{"compound": "Rb4STe", "space_group": "R-3m", "system": "neutral Rb vacancy (4-fold site), 24-atom cell, from the pure elements", "method": "DFT-PBE", "formation energy [eV]": 2.52}
{"compound": "alpha-SnO", "system": "isolated sheet, 2 layers", "method": "PBE+D3", "electron affinity [eV]": 3.49, "measured": "SnO (P4/nmm): electron affinity 3.8 eV (printed film about 4 nm thick, UPS)"}
{"compound": "HfTaSe4", "system": "Se-site Cl (Cl(Se)) (next to 1 Hf and 2 Ta) in a sheet, 4.17% Cl", "method": "DFT-PBE", "work function [eV]": 5.05}
{"compound": "HfNbC2 (10-10)", "space_group": "R-3m", "system": "5.5 Å film", "method": "DFT (r2SCAN)", "remark": "doubtful: it includes the strain energy of another functional's geometry", "surface energy [J/m²]": 3.77}
{"compound": "PtNiSi2 (100)", "space_group": "Pmn2_1", "system": "5.2 Å film", "method": "DFT (LDA)", "surface energy [J/m²]": 1.94}
{"compound": "ferroelectric orthorhombic ZrO2", "method": "DFT (LDA)", "remark": "doubtful: it includes the strain energy of another functional's geometry", "formation energy [eV per atom]": -3.88, "measured": "ZrO2 (monoclinic, P21/c): formation enthalpy -1100.6 kJ/mol (298 K)"}
{"compound": "BiPO4 (100)", "space_group": "Cmcm", "system": "10.5 Å film", "method": "DFT (r2SCAN)", "mean distance to the nearest neighbour [Å]": 1.673, "distance between the film's outermost nuclei [Å]": 9.319, "shortest distance between two atoms [Å]": 1.518}
{"compound": "Al4Te2SeS", "system": "sheet", "method": "HSE06@PBE", "calculated band gap [eV]": 2.07}
{"compound": "cinnabar CdTe (10-10)", "system": "17.0 Å film", "method": "DFT (r2SCAN)", "electron affinity [eV]": 3.89, "measured": "CdTe (F-43m): electron affinity 4.28 eV (p-type)"}
{"compound": "Sb2Se3", "system": "isolated sheet", "method": "DFT-PBE", "ionization potential [eV]": 5.21}
{"compound": "ordered Cd0.8Hg0.2Te (11-20)", "space_group": "R3m", "system": "4.6 Å film", "method": "PW91", "remark": "doubtful: it includes the strain energy of another functional's geometry", "surface energy [J/m²]": 0.21}
{"compound": "YScN2", "space_group": "Pmmn", "system": "neutral O interstitial, 32-atom cell, from the pure elements", "method": "DFT (LDA)", "formation energy [eV]": -0.31}
{"compound": "Nb2VCN2 (110)", "space_group": "I4/mmm", "system": "4.3 Å film", "method": "DFT (r2SCAN)", "work function [eV]": 3.19}
{"compound": "YRu2Si2 (100)", "space_group": "I4/mmm", "system": "6.2 Å film", "method": "DFT (r2SCAN)", "surface energy [J/m²]": 2.39}
{"compound": "Sc2O3 (11-20)", "space_group": "R3m", "system": "6.8 Å film", "method": "rigid-ion Morse (force field)", "surface energy [J/m²]": 1.37}
{"compound": "ordered Cd0.2Zn0.8O", "space_group": "Cm", "system": "neutral O vacancy (V(O)) (site 4 of 5), 30-atom cell, from the pure elements", "method": "DFT-PBEsol", "remark": "doubtful: it includes the strain energy of another functional's geometry", "formation energy [eV]": 4.49}